First-principles data

PBEsol gives ordered Ba$_{4}$AgAs$_{0.5}$P$_{0.5}$ (C2/m, No. 12) a D(E) averaged from about 0.4 eV below to about 0.4 eV above E$_{F}$ of 1.086 states/eV per atom and a formation energy referenced to the P2/m phases of Ba$_{4}$AgP and Ba$_{4}$AgAs of 0.207 meV per atom.